LAK with a full core hole on r2SCAN geometries gives an O atom (neighbours Ga at 1.84 Å (which has 4 O), Zn at 2.02 Å (4 O), In at 2.09 Å (6 O)) in InGaZnO₄ (amorphous, low density, 4.75 g/cm³) (pristine structure from quench run 3, 1 eV line broadening, absolute energy scale set by the measured peak of ZnO) (remark: such values missed their lab check; a learned potential made the glass) an O K-edge absorption threshold (taken at a cross-section of 0.25 Mb) of 531.65 eV, a centroid energy of the O K-edge absorption spectrum between 528 and 548 eV of 538.68 eV, an O K-edge XANES peak energy (peak 1 of 4) of 533.0 eV, an energy position of oxygen K-edge XANES peak 2 of 4 of 535.7 eV, a hν at O K-edge XAS peak 3 of 4 of 540.6 eV and an energy of the 4th of 4 peaks in the oxygen K-edge X-ray absorption spectrum of 544.8 eV.